Within GGA-PBEsol, ScInPbCl6 [P312] is found to have a G_H of 5.06 GPa, a VRH Young's modulus of 13.82 GPa, a C11 of 33.75 GPa, a C12 of 24.95 GPa and a C13 of 12.21 GPa.

AlB2-type HfB2 ([1-100] axis strained uniaxially by +1%) was studied in HSE, where its electronic DOS in a window of about ±0.2 eV centered on the Fermi energy equals 0.089 states/eV per atom, its energy difference ΔE with respect to the unstrained lattice equals 1.799 meV per atom and its σ (uniaxial, tension positive) equals 5.914 GPa.

Within GGA-PBEsol, Pd5SnP [P4/mmm] is found to have a volume of 15.3 Å^3/atom.

Within GGA-PBEsol, Ta2ZrC3 [Immm] is found to have a volume of 11.4 Å^3/atom.